Relaxed structures from a DFT study of these cases:
- an N vacancy with added H near the interface of SiO2 on GaN(1-100)
- an N vacancy near the interface of SiO2 on GaN(1-100)

They can include metastable forms and reference structures, such as a clean host or a free molecule. Learned potentials proposed many of the starting structures, and made any amorphous part.

A periodic cell (Ga80H5N79O70Si35, charge -1, net moment 1 μB), relaxed in r2SCAN:
269
Lattice="12.7344 0 0 0 10.3688 0 -0.7418 0.9081 25.2844" pbc="T T T"
N 10.879 4.709 0.414
Ga 10.899 2.735 0.584
N 4.565 4.858 0.627
Ga 10.926 7.941 0.633
Ga 1.387 8.055 0.608
N 10.845 9.896 0.632
N 1.46 10.046 0.588
Ga 1.397 2.808 0.675
N 7.698 4.627 0.69
N 1.388 4.761 0.661
Ga 7.729 8.029 0.669
Ga 4.587 2.901 0.798
Ga 4.542 8.077 0.791
N 4.617 10.032 0.81
Ga 7.726 2.715 0.938
N 7.692 9.999 0.883
Ga 12.514 0.25 1.486
Ga 9.324 5.375 1.542
Ga 12.473 5.435 1.468
N 12.506 2.2 1.563
Ga 2.959 5.496 1.595
N 9.329 7.324 1.6
N 12.539 7.387 1.573
Ga 9.34 0.224 1.709
Ga 2.982 0.299 1.683
N 2.975 2.25 1.673
N 9.398 2.168 1.715
Ga 6.16 5.444 1.653
N 2.917 7.438 1.663
N 6.153 7.387 1.661
Ga 6.144 0.283 1.823
N 6.106 2.222 1.824
N 12.496 4.801 3.341
Ga 12.504 2.839 3.409
N 2.963 4.826 3.428
N 9.334 4.789 3.409
Ga 9.333 7.986 3.442
Ga 12.521 8.022 3.41
N 12.521 9.987 3.358
Ga 9.363 2.838 3.514
Ga 2.96 2.872 3.499
N 6.142 4.817 3.487
Ga 2.937 8.042 3.492
Ga 6.148 8.017 3.501
N 9.338 9.944 3.507
N 2.962 10 3.485
Ga 6.141 2.869 3.603
N 6.141 9.966 3.591
Ga 1.343 5.446 4.34
Ga 10.934 5.435 4.34
N 10.938 7.384 4.348
Ga 7.759 0.247 4.443
Ga 10.952 0.242 4.364
Ga 1.347 0.267 4.36
Ga 4.536 0.268 4.449
N 1.35 2.223 4.369
N 7.767 2.206 4.44
N 10.954 2.198 4.398
Ga 7.756 5.438 4.391
Ga 4.537 5.459 4.404
N 1.349 7.397 4.386
N 4.538 7.405 4.401
N 7.745 7.383 4.392
N 4.53 2.221 4.451
Ga 1.357 2.857 6.217
Ga 10.932 2.851 6.232
N 1.356 4.811 6.186
N 4.549 4.813 6.237
N 7.747 4.803 6.227
N 10.924 4.804 6.187
Ga 1.367 8.034 6.227
Ga 4.547 8.036 6.248
Ga 7.728 8.029 6.233
Ga 10.927 8.027 6.192
N 1.365 9.993 6.193
N 10.934 9.983 6.196
Ga 4.546 2.861 6.276
Ga 7.756 2.851 6.272
N 4.546 9.988 6.257
N 7.742 9.981 6.258
Ga 9.347 0.262 7.14
Ga 12.517 0.26 7.13
N 2.943 2.217 7.142
N 12.511 2.214 7.143
Ga 12.506 5.447 7.146
N 9.33 7.389 7.096
N 12.507 7.395 7.116
Ga 2.948 0.262 7.15
N 6.155 2.214 7.165
N 9.349 2.216 7.176
Ga 6.151 5.446 7.162
Ga 9.346 5.439 7.156
Ga 2.94 5.45 7.153
N 2.961 7.401 7.153
N 6.135 7.398 7.168
Ga 6.142 10.625 7.169
Ga 9.315 8.039 8.919
N -0.221 9.991 8.948
Ga -0.229 2.867 8.98
Ga 2.957 2.859 8.978
Ga 6.158 2.858 9.005
Ga 9.339 2.861 9.029
N -0.234 4.812 8.983
N 2.942 4.81 8.984
N 6.157 4.812 8.997
N 9.345 4.805 8.997
Ga -0.221 8.032 8.96
Ga 2.968 8.039 9.014
Ga 6.12 8.03 9.028
N 2.965 9.99 8.966
N 6.143 9.982 8.988
N 9.335 9.999 8.961
N 10.882 7.375 9.792
N 1.362 2.213 9.858
N 4.562 2.193 9.871
N 10.933 2.242 9.945
Ga 7.76 5.426 9.942
Ga 4.539 5.456 9.908
N 1.372 7.399 9.854
N 7.75 7.383 9.865
Ga 1.373 10.621 9.887
Ga 4.545 10.598 9.925
Ga 7.737 10.64 9.885
Ga 10.938 10.661 9.866
N 7.739 2.228 9.955
Ga 10.932 5.428 9.979
Ga 1.342 5.464 9.953
N 4.536 7.409 10.011
Ga 10.892 8.074 11.582
Ga 1.365 2.885 11.667
Ga 4.549 2.863 11.676
N 4.555 4.811 11.704
Ga 7.801 8.048 11.666
N 1.41 9.945 11.668
N 4.551 9.954 11.742
N 7.742 9.997 11.69
N 10.915 9.996 11.656
Ga 7.728 2.861 11.819
Ga 10.991 2.87 11.819
N 7.791 4.8 11.796
N 1.318 4.859 11.789
Ga 1.368 8.006 11.786
N 10.959 4.826 11.85
H -0.335 7.582 11.876
Ga 4.596 8.012 11.936
N 2.956 2.208 12.521
N -0.145 2.018 12.616
N 9.395 7.439 12.63
Ga -0.197 10.377 12.647
Ga 9.345 10.616 12.6
N 6.108 2.159 12.728
N 9.353 2.179 12.658
Ga 6.149 5.403 12.67
Ga 2.965 5.464 12.729
N 6.32 7.351 12.671
Ga 2.948 10.58 12.704
Ga 6.143 10.561 12.676
Ga 9.37 5.449 12.804
Ga -0.211 5.467 13.066
N 3.402 7.272 13.306
H 9.361 2.463 13.641
O -0.113 8.969 13.896
Si 2.903 2.829 14.168
O 2.812 4.41 14.184
O 5.976 4.434 14.201
O 6.184 9.575 14.213
O 9.405 9.777 14.191
H 2.855 10.209 14.174
Si 0.065 2.563 14.26
Si 5.775 2.858 14.33
O -0.304 4.101 14.327
Si 6.489 8.003 14.316
Si 9.363 8.179 14.258
Si 12.206 7.518 14.511
O 9.301 5.043 14.591
O 1.559 2.186 14.807
O 4.3 2.35 14.822
O 7.964 7.679 14.908
Si 3.84 7.406 15.003
O 10.639 7.589 15.022
O 11.793 1.595 15.094
O 5.446 7.123 15.169
O 6.72 2.205 15.438
O 3.774 8.877 15.758
O 0.202 7.138 15.9
O 3.056 6.376 15.986
Si 9.33 4.628 16.14
O 10.22 3.281 16.277
Si 11.306 2.148 16.528
O 7.881 4.155 16.689
Si 7.233 2.7 16.882
O 8.155 1.44 17.241
O -0.166 2.788 17.303
O 9.832 5.679 17.275
Si 3.969 9.153 17.344
O 10.717 0.917 17.388
Si 0.184 7.491 17.471
Si 2.913 6.395 17.603
O 0.488 9.083 17.556
O 2.861 10.291 17.697
O 6.186 2.89 18.089
O 1.369 6.553 18.073
O 3.708 7.725 18.09
O 5.357 9.637 18.053
Si 9.335 1.04 18.218
O 3.548 5.084 18.312
O 11.571 7.234 18.315
Si 1.471 9.976 18.461
Si 10.193 6.458 18.639
Si 0.394 2.51 18.787
O 9.015 10.011 18.884
O 0.774 0.958 18.952
O 1.659 3.441 18.997
O 8.987 7.457 19.072
O 9.486 2.254 19.287
Si 3.099 3.966 19.402
O 4.116 2.722 19.517
Si 5.712 2.495 19.573
O 1.834 9.061 19.721
Si 5.676 9.795 19.656
Si 8.584 8.813 19.848
O 6.077 0.97 19.931
O 12.019 2.904 19.883
O 10.439 5.546 19.979
O 6.971 8.893 20.087
Si 10.614 2.362 20.446
O 4.351 9.48 20.564
O 6.394 3.385 20.755
Si 2.921 8.742 20.846
O 10.851 0.853 20.945
O 3.035 4.599 20.885
O 3.237 7.173 20.893
O 8.14 5.312 21.167
O 5.414 5.765 21.21
O 9.461 8.979 21.224
Si 9.738 5.03 21.349
O 10.051 3.442 21.506
Si 6.658 4.769 21.541
Si 3.815 5.838 21.535
O 12.081 8.961 21.782
Si 10.716 9.855 21.795
O 2.09 9.12 22.175
O 10.328 5.717 22.729
Si 0.601 9.277 22.795
O 3.449 5.797 23.124
O 0.322 10.868 23.104
O 6.667 4.684 23.167
O 10.524 10.402 23.303
O 2.63 0.919 23.827
O 8.211 11.059 23.802
O 8.255 6.609 23.932
O 5.428 11.104 23.869
Si 9.861 6.458 24.102
O 5.615 6.834 24.111
Si 1.092 1.299 24.249
Si 6.88 5.864 24.244
O 0.547 8.425 24.163
Si 9.749 1.035 24.269
O 10.103 2.599 24.353
O 0.775 2.862 24.353
Si 4.025 6.64 24.364
O 10.431 7.92 24.352
H 7.031 8.748 24.444
Si 6.864 1.19 24.529
Si 4.03 1.328 24.488
O 4.079 2.924 24.535
O 3.469 8.123 24.507
O 6.969 2.762 24.655
H 0.678 6.015 24.982

A periodic cell (Ga80H5N79O70Si35, charge -2), relaxed in r2SCAN:
269
Lattice="12.7344 0 0 0 10.3688 0 -0.7418 0.9081 25.2844" pbc="T T T"
N 10.88 4.723 0.397
Ga 10.898 2.749 0.574
N 4.571 4.871 0.638
Ga 10.926 7.954 0.624
Ga 1.385 8.068 0.616
N 10.845 9.91 0.62
N 1.464 10.059 0.58
Ga 1.398 2.82 0.668
N 7.698 4.641 0.684
N 1.391 4.773 0.651
Ga 7.725 8.042 0.653
Ga 4.59 2.913 0.795
Ga 4.542 8.092 0.79
N 4.62 10.046 0.797
Ga 7.725 2.727 0.923
N 7.692 10.011 0.866
Ga 12.514 0.261 1.481
N 12.505 2.211 1.547
Ga 9.325 5.388 1.534
Ga 12.474 5.445 1.459
Ga 2.957 5.506 1.595
N 9.323 7.335 1.576
N 6.155 7.399 1.649
N 12.534 7.397 1.562
Ga 9.337 0.236 1.698
Ga 2.985 0.311 1.678
N 9.396 2.18 1.697
N 2.977 2.26 1.659
Ga 6.163 5.456 1.66
N 2.918 7.448 1.654
Ga 6.147 0.295 1.814
N 6.11 2.233 1.812
N 12.491 4.804 3.322
N 12.518 9.991 3.342
Ga 12.499 2.844 3.399
N 2.961 4.83 3.417
N 9.324 4.794 3.388
Ga 9.322 7.993 3.424
Ga 12.515 8.026 3.403
Ga 9.356 2.844 3.503
Ga 2.958 2.877 3.492
N 6.14 4.822 3.479
Ga 2.938 8.048 3.487
Ga 6.148 8.026 3.494
N 2.964 10.005 3.471
N 9.33 9.95 3.488
Ga 6.141 2.875 3.597
N 6.139 9.974 3.575
N 1.347 2.223 4.347
Ga 1.339 5.448 4.328
Ga 10.923 5.437 4.321
N 10.923 7.384 4.312
Ga 10.945 0.244 4.351
Ga 1.346 0.268 4.351
Ga 4.536 0.272 4.444
Ga 7.755 0.251 4.438
N 4.529 2.225 4.435
N 7.763 2.209 4.426
N 10.946 2.198 4.373
Ga 7.752 5.443 4.387
Ga 4.535 5.463 4.399
N 1.348 7.397 4.359
N 4.541 7.408 4.383
N 7.741 7.387 4.378
Ga 1.351 2.849 6.204
Ga 10.918 2.843 6.215
N 1.35 4.802 6.159
N 4.545 4.809 6.219
N 7.734 4.801 6.212
N 10.899 4.793 6.15
Ga 1.365 8.024 6.211
Ga 4.548 8.035 6.239
Ga 7.722 8.028 6.231
Ga 10.902 8.022 6.161
N 1.365 9.983 6.17
N 4.547 9.987 6.242
N 7.734 9.98 6.244
N 10.92 9.977 6.17
Ga 7.748 2.85 6.269
Ga 4.541 2.86 6.269
N 12.484 7.377 7.031
N 2.939 2.205 7.118
N 12.5 2.196 7.1
Ga 2.932 5.447 7.138
Ga 9.335 5.434 7.146
Ga 12.484 5.434 7.106
N 2.967 7.394 7.119
N 9.318 7.383 7.08
Ga 2.945 10.62 7.143
Ga 9.342 10.62 7.136
Ga 12.51 10.615 7.106
N 6.147 2.213 7.157
N 9.339 2.206 7.158
Ga 6.141 5.444 7.16
N 6.132 7.397 7.16
Ga 6.138 10.623 7.169
Ga -0.247 2.831 8.949
N 12.457 4.766 8.91
Ga -0.255 8.002 8.88
Ga 9.323 8.024 8.931
N -0.229 9.961 8.903
N 2.975 9.973 8.948
N 9.327 9.984 8.947
Ga 2.944 2.841 8.964
Ga 9.329 2.842 9.023
Ga 6.146 2.857 9.007
N 2.937 4.79 8.953
N 6.139 4.811 8.987
N 9.318 4.783 8.97
Ga 2.957 8.022 9.007
Ga 6.12 8.031 9.032
N 6.139 9.983 8.983
N 1.329 7.341 9.68
N 10.887 7.338 9.745
N 1.347 2.159 9.8
N 4.549 2.199 9.872
N 10.921 2.206 9.917
Ga 1.295 5.423 9.876
Ga 7.749 5.419 9.932
Ga 10.916 5.407 9.944
Ga 4.516 5.465 9.903
N 7.746 7.374 9.86
Ga 1.364 10.567 9.872
Ga 4.539 10.599 9.927
Ga 7.739 10.63 9.887
Ga 10.944 10.614 9.863
N 7.724 2.219 9.95
N 4.537 7.419 10.01
Ga 1.308 2.825 11.61
Ga 1.128 7.82 11.643
Ga 11.225 7.949 11.599
N 1.431 9.881 11.636
N 10.944 9.938 11.628
Ga 4.504 2.911 11.674
N 1.182 4.746 11.666
N 4.495 4.872 11.709
Ga 7.875 8.031 11.667
N 7.752 9.986 11.689
Ga 10.979 2.838 11.794
Ga 7.715 2.856 11.822
N 7.767 4.797 11.783
N 10.909 4.787 11.803
N 4.563 9.973 11.75
Ga 4.628 8.044 11.947
N 2.918 2.23 12.499
N -0.17 1.962 12.599
N 9.34 2.148 12.634
Ga 6.123 5.415 12.645
Ga 2.742 5.672 12.573
N 9.491 7.422 12.586
Ga -0.169 10.305 12.614
Ga 9.395 10.575 12.556
N 6.078 2.183 12.74
N 6.349 7.359 12.684
Ga 2.92 10.59 12.678
Ga 6.159 10.575 12.683
Ga 9.365 5.45 12.784
Ga -0.245 5.463 12.973
H 2.701 7.891 13.524
H 9.368 2.425 13.618
N 3.602 7.421 13.578
O 2.712 4.561 14.039
O -0.03 8.972 13.953
Si 2.837 2.98 14.094
Si 0.019 2.572 14.217
O 6.018 4.475 14.202
Si 9.479 8.165 14.199
O 6.25 9.582 14.223
O 9.511 9.765 14.163
H 2.873 10.221 14.163
Si 5.735 2.911 14.33
O -0.419 4.092 14.251
Si 6.601 8.018 14.316
Si 12.287 7.486 14.483
O 9.288 4.998 14.578
O 1.53 2.304 14.779
O 4.221 2.531 14.799
O 8.081 7.693 14.87
O 10.722 7.553 15.006
O 11.79 1.606 15.109
Si 4.086 7.419 15.245
O 5.669 7.133 15.301
O 6.597 2.204 15.481
O 0.298 7.123 15.891
O 3.943 8.893 15.947
Si 9.321 4.621 16.131
O 3.274 6.354 16.156
O 10.258 3.316 16.353
Si 11.336 2.163 16.544
O 7.876 4.121 16.683
Si 7.222 2.672 16.883
O 8.196 1.428 17.166
O -0.111 2.773 17.312
O 9.777 5.708 17.26
O 10.75 0.936 17.426
Si 0.235 7.472 17.455
Si 4.025 9.184 17.523
O 0.539 9.064 17.59
Si 2.987 6.406 17.749
O 2.894 10.309 17.82
O 1.416 6.551 18.106
Si 9.338 1.055 18.201
O 6.247 2.809 18.161
O 5.407 9.676 18.213
O 11.604 7.198 18.272
O 3.743 7.753 18.266
O 3.591 5.092 18.474
Si 1.477 9.968 18.527
Si 10.2 6.473 18.607
Si 0.404 2.498 18.807
O 8.97 10.053 18.904
O 0.751 0.94 19.006
O 1.688 3.401 19.053
O 9.023 7.501 19.059
O 9.458 2.27 19.278
Si 3.118 3.921 19.492
Si 5.749 2.469 19.646
O 4.151 2.689 19.576
O 1.837 9.062 19.795
Si 5.713 9.789 19.815
O 12.004 2.927 19.868
Si 8.611 8.831 19.868
O 10.433 5.567 19.958
O 6.096 0.963 20.108
O 7.011 8.877 20.199
Si 10.595 2.387 20.428
O 4.377 9.425 20.686
O 6.421 3.403 20.793
O 10.848 0.883 20.94
O 3.183 7.125 20.936
Si 2.925 8.707 20.911
O 3.036 4.528 20.987
O 8.132 5.362 21.158
O 5.393 5.766 21.233
O 9.505 8.989 21.227
Si 9.73 5.062 21.33
O 10.031 3.471 21.486
Si 6.663 4.798 21.555
Si 3.797 5.806 21.583
O -0.632 8.986 21.775
Si 10.741 9.884 21.793
O 2.104 9.101 22.237
O 10.322 5.742 22.712
Si 0.604 9.284 22.814
O 0.332 10.878 23.103
O 6.686 4.707 23.176
O 3.441 5.784 23.17
O 10.54 10.426 23.299
O 2.635 0.944 23.815
O 8.216 11.071 23.787
O 8.254 6.641 23.928
O 5.429 11.12 23.852
Si 9.86 6.479 24.092
O 5.612 6.85 24.104
Si 1.097 1.315 24.247
Si 6.885 5.891 24.249
O 0.522 8.429 24.175
Si 9.751 1.052 24.263
O 10.101 2.616 24.338
O 0.775 2.877 24.343
O 10.431 7.94 24.336
Si 4.028 6.652 24.385
H 7.014 8.773 24.425
Si 6.867 1.201 24.515
Si 4.035 1.345 24.48
O 4.087 2.941 24.527
O 3.47 8.134 24.507
O 6.972 2.773 24.639
H 0.683 6.03 24.973

A periodic cell (Ga80H5N79O70Si35, charge -2), relaxed in r2SCAN:
269
Lattice="12.7344 0 0 0 10.3688 0 -0.7418 0.9081 25.2844" pbc="T T T"
N 10.879 4.722 0.403
Ga 10.898 2.748 0.58
N 4.569 4.871 0.636
Ga 10.926 7.953 0.627
Ga 1.386 8.067 0.611
N 10.845 9.909 0.626
N 1.462 10.058 0.582
Ga 1.397 2.82 0.671
N 7.698 4.641 0.686
N 1.389 4.773 0.655
Ga 7.725 8.041 0.658
Ga 4.588 2.914 0.798
Ga 4.542 8.09 0.791
N 4.619 10.046 0.802
Ga 7.725 2.728 0.931
N 7.692 10.01 0.873
Ga 12.515 0.262 1.484
Ga 9.324 5.388 1.538
Ga 12.473 5.446 1.465
N 12.505 2.212 1.554
Ga 2.958 5.507 1.598
N 9.324 7.336 1.583
N 12.537 7.399 1.565
Ga 9.337 0.237 1.704
Ga 2.983 0.311 1.681
N 9.397 2.181 1.706
N 2.976 2.261 1.665
Ga 6.162 5.457 1.659
N 2.917 7.45 1.657
N 6.154 7.399 1.653
Ga 6.145 0.296 1.818
N 6.108 2.234 1.818
N 12.492 4.81 3.331
N 12.518 9.997 3.349
Ga 12.501 2.849 3.406
N 2.961 4.835 3.423
N 9.327 4.799 3.398
Ga 9.323 7.997 3.429
Ga 12.517 8.031 3.406
Ga 9.357 2.849 3.51
Ga 2.958 2.881 3.497
N 6.14 4.826 3.483
Ga 6.147 8.028 3.496
Ga 2.937 8.052 3.491
N 2.962 10.01 3.477
N 9.331 9.955 3.495
Ga 6.14 2.879 3.601
N 6.139 9.977 3.58
Ga 10.927 5.444 4.334
Ga 1.34 5.455 4.338
N 10.925 7.391 4.322
Ga 1.346 0.275 4.357
Ga 4.536 0.277 4.448
Ga 7.754 0.256 4.442
Ga 10.945 0.252 4.355
N 1.347 2.231 4.357
N 4.529 2.23 4.442
N 7.763 2.215 4.433
N 10.948 2.207 4.384
Ga 7.752 5.448 4.393
Ga 4.535 5.468 4.406
N 1.347 7.405 4.369
N 4.54 7.413 4.388
N 7.741 7.392 4.383
Ga 1.354 2.862 6.214
Ga 10.921 2.857 6.226
N 1.351 4.815 6.174
N 4.546 4.817 6.229
N 7.737 4.809 6.22
N 10.908 4.808 6.17
Ga 1.363 8.035 6.222
Ga 4.549 8.042 6.244
Ga 7.717 8.036 6.233
Ga 10.906 8.034 6.169
N 1.364 9.996 6.18
N 4.547 9.993 6.247
N 7.733 9.988 6.25
N 10.921 9.991 6.178
Ga 4.542 2.867 6.276
Ga 7.747 2.858 6.274
Ga 2.948 0.263 7.149
Ga 9.339 0.267 7.136
Ga 12.51 0.265 7.112
N 2.94 2.217 7.129
N 12.503 2.216 7.119
Ga 12.494 5.452 7.133
N 2.966 7.403 7.124
N 9.318 7.394 7.083
N 12.482 7.395 7.057
Ga 6.136 0.26 7.178
N 6.149 2.218 7.163
N 9.341 2.221 7.167
Ga 9.336 5.444 7.155
Ga 2.935 5.456 7.154
Ga 6.143 5.452 7.17
N 6.132 7.404 7.167
Ga -0.243 8.033 8.906
Ga 9.302 8.04 8.918
N -0.232 9.992 8.914
N 9.324 10.001 8.949
Ga -0.237 2.864 8.965
Ga 2.952 2.858 8.977
Ga 6.145 2.861 9.014
Ga 9.327 2.863 9.03
N -0.256 4.802 8.953
N 2.938 4.806 8.972
N 6.145 4.815 8.996
N 9.325 4.805 8.988
Ga 2.964 8.03 9.005
Ga 6.11 8.031 9.047
N 2.972 9.985 8.953
N 6.14 9.985 8.99
N 1.332 7.383 9.716
N 1.352 2.199 9.825
N 10.874 7.369 9.757
Ga 10.937 10.656 9.848
N 4.553 2.188 9.875
N 10.923 2.237 9.926
Ga 1.323 5.47 9.931
Ga 4.522 5.463 9.923
N 7.745 7.386 9.873
Ga 1.367 10.607 9.868
Ga 4.539 10.588 9.943
Ga 7.733 10.642 9.893
N 7.729 2.231 9.958
Ga 7.745 5.428 9.952
Ga 10.923 5.425 9.963
N 4.534 7.414 10.022
Ga 1.346 2.863 11.642
Ga 10.941 8.052 11.556
N 1.418 9.928 11.627
N 10.924 9.978 11.623
Ga 4.525 2.881 11.682
N 1.277 4.816 11.744
N 4.53 4.823 11.712
Ga 1.493 7.914 11.715
Ga 7.823 8.048 11.684
N 7.752 10.001 11.696
Ga 7.711 2.868 11.831
Ga 10.987 2.865 11.804
N 7.769 4.807 11.804
N 10.939 4.82 11.829
H -0.293 7.574 11.839
N 4.56 9.946 11.762
Ga 4.579 8 12.016
N 2.936 2.198 12.51
N -0.164 1.988 12.597
N 9.348 2.176 12.645
N 9.441 7.437 12.618
Ga -0.172 10.333 12.606
Ga 9.371 10.611 12.58
N 6.092 2.166 12.743
Ga 6.112 5.431 12.689
Ga 2.89 5.581 12.725
N 6.369 7.367 12.721
Ga 2.928 10.563 12.696
Ga 6.147 10.561 12.693
Ga 9.364 5.45 12.797
Ga -0.199 5.452 13.025
N 3.656 7.17 13.489
H 9.371 2.456 13.628
O -0.092 8.97 13.893
Si 2.855 2.864 14.137
O 2.708 4.436 14.134
Si 0.036 2.55 14.232
O 5.977 4.449 14.219
Si 9.46 8.184 14.24
O 6.255 9.596 14.241
O 9.517 9.782 14.173
H 2.857 10.178 14.169
Si 5.743 2.877 14.338
O -0.362 4.082 14.29
Si 6.583 8.026 14.364
Si 12.279 7.497 14.473
O 9.279 5.017 14.586
O 1.529 2.19 14.79
O 4.252 2.413 14.816
O 8.074 7.719 14.921
O 10.715 7.554 15.01
O 11.77 1.598 15.096
Si 4.035 7.323 15.127
O 5.652 7.173 15.36
O 6.648 2.203 15.472
O 3.837 8.811 15.845
O 0.294 7.116 15.864
Si 9.311 4.623 16.136
O 3.268 6.269 16.108
O 10.224 3.297 16.317
Si 11.311 2.157 16.53
O 7.867 4.139 16.699
Si 7.212 2.689 16.894
O 8.162 1.44 17.224
O -0.149 2.783 17.304
O 9.797 5.691 17.266
O 10.726 0.927 17.405
Si 0.246 7.446 17.436
Si 4.008 9.125 17.412
O 0.533 9.041 17.561
Si 2.995 6.362 17.692
O 2.899 10.27 17.747
O 6.198 2.853 18.139
O 1.423 6.514 18.067
O 5.393 9.627 18.116
Si 9.335 1.056 18.216
O 3.738 7.717 18.201
O 11.622 7.174 18.268
O 3.603 5.068 18.457
Si 1.491 9.949 18.474
Si 10.217 6.46 18.613
Si 0.407 2.485 18.783
O 0.768 0.927 18.942
O 8.997 10.045 18.911
O 1.689 3.393 19.015
O 9.043 7.491 19.06
O 9.484 2.272 19.285
Si 3.111 3.915 19.48
Si 5.733 2.46 19.624
O 4.134 2.676 19.597
Si 5.702 9.765 19.716
O 1.838 9.054 19.754
O 12.033 2.896 19.878
Si 8.61 8.82 19.858
O 6.097 0.94 20.008
O 10.442 5.553 19.966
O 7.001 8.862 20.134
Si 10.619 2.373 20.438
O 4.375 9.426 20.615
O 6.421 3.365 20.792
O 10.851 0.866 20.947
O 3.202 7.128 20.921
Si 2.928 8.708 20.868
O 3.01 4.535 20.97
O 8.135 5.324 21.156
O 5.39 5.73 21.223
O 9.486 8.981 21.234
Si 9.737 5.045 21.334
O 10.061 3.459 21.498
Si 6.662 4.765 21.55
Si 3.793 5.801 21.568
O -0.638 8.973 21.782
Si 10.732 9.869 21.799
O 2.105 9.107 22.198
O 10.32 5.734 22.717
Si 0.613 9.282 22.8
O 0.335 10.875 23.098
O 6.687 4.697 23.174
O 3.44 5.787 23.158
O 10.537 10.418 23.305
O 2.635 0.938 23.819
O 8.216 11.07 23.794
O 8.254 6.635 23.929
O 5.43 11.119 23.858
Si 9.859 6.474 24.095
O 5.613 6.843 24.101
Si 1.096 1.311 24.246
Si 6.884 5.883 24.245
O 0.543 8.431 24.167
Si 9.752 1.048 24.267
O 10.102 2.613 24.345
O 0.774 2.873 24.346
O 10.434 7.934 24.342
Si 4.026 6.65 24.377
H 7.014 8.769 24.431
Si 6.866 1.201 24.522
Si 4.034 1.343 24.484
O 4.084 2.939 24.532
O 3.473 8.134 24.506
O 6.972 2.772 24.648
H 0.682 6.03 24.978
